Computed values

ordered GaP0.2As0.8 (No. 119); HSE12s; calculated smallest direct gap: 1.687 eV; vs observed: GaP0.2As0.8 (alloy, F-43m): band gap = 1.67 eV (polycrystal, 1e+17 carriers per cm³, 300 K, direct, electroreflectance)